a-SiO2 (4.1 OH/nm²), bis(ethylcyclopentadienyl)ruthenium adsorbed on a full inhibitor layer of pivalic acid (bound by tBuCOOH + OH* → C5H9O2* + H2O; 2.8 per nm²), less one molecule per cell,, at a gas pressure of 10 Pa, in a 1.45 nm² simulation cell; transition-state theory on optB88-vdW//r²SCAN+rVV10 (remark: not checked against measurements; one patch of a glass that a learned potential made; the slab has a lower form; with estimated vibrations); log10 of the equilibrium fractional coverage by the intact molecule at 250 °C, ignoring reactions -2.8
clean (110) facet of W, dimethylbis(methylcyclopentadienyl)hafnium adsorbed, at a gas pressure of 10 Pa, in a 1.13 nm² simulation cell; transition-state theory on r²SCAN+rVV10 (remark: crowded by its periodic images; the adsorbed molecule has a nearly broken bond); log10 of the equilibrium fractional coverage by the intact molecule at 250 °C, ignoring reactions 0.0
amorphous Si3N4 with surface densities of 4.3 NH2 and 4.3 NH per nm², MoO2Br2 adsorbed, at a gas pressure of 10 Pa, in a 1.16 nm² simulation cell; transition-state theory on rev-vdW-DF2//r²SCAN+rVV10 (remark: not checked against measurements; one patch of a glass that a learned potential made; the slab has a lower form); log10 of the equilibrium fractional coverage by the intact molecule at 250 °C, ignoring reactions -2.2